With GW (G₀W₀@PBEsol), we obtain for PbCl2 (plumbous chloride) (P63mc, #186) a computed smallest direct gap of 4.416 eV. Experimentally, PbCl2 (orthorhombic, Pnma) has a band gap of 4.88 eV (298 K).

With r2SCAN meta-GGA, we obtain for Ba2RuNbO6 (P4/mmm) a magnetic moment of 0.12 μB per atom.

With optB88-vdW, we obtain for HfSSe (P3m1, #156) (+1.5% strain applied along the [0001] axis) a computed band gap of 0.77 eV.

Calculations on an ultrathin sheet of SnS2 (stannic sulfide) (same cell size and shape as PtS2) with rev-vdW-DF2 yield a computed smallest direct gap of 1.763 eV.

With GGA-PBE, we obtain for Cu2InScO4 (P-3m1, #164) (+1.5% biaxial (11-20) strain at constant perpendicular cell length) an electron effective mass of 0.47 electron masses.

With GGA-PBEsol, we obtain for CaHfO2F2 (R3m, #160) a density of 6.625 g/cm³, a mean distance to the nearest neighbour of 2.144 Å, a lattice constant a of 3.677 Å, a lattice constant c of 18.53 Å and a mean distance from the Hf site to its first shell of neighbours of 1.948 Å.

Calculations on PbMgSe2 (P3m1) (at 2 GPa) with r2SCAN meta-GGA yield a hole mass (harmonic mean over directions) of 0.526 m_e.

With PET-OMat-S (machine-learned potential), we obtain for RhCo (P-3m1) an elastic constant C44 of 97.42 GPa, a Poisson's ratio (Hill average) of 0.272, a longitudinal speed of sound in a polycrystal of 5.907 km/s, a transverse speed of sound in a polycrystal of 3.306 km/s and an elastic Debye temperature of 469.6 K.